Computed values

We ran PBEsol on Ag₂HgS₄Si [Pmn2₁, No. 31] (-3% biaxial strain parallel to (001)) and found that its calculated smallest direct gap is 0.533 eV.